Computed values

When BaSn [Cmcm, orthorhombic] is calculated with linear response in r2SCAN, the EPC constant λ calculated with r2SCAN is 0.15. We ran r2SCAN on TaNi2Te2 [Pnma] and found that its shear modulus is 19 GPa and its Young's modulus is 48 GPa.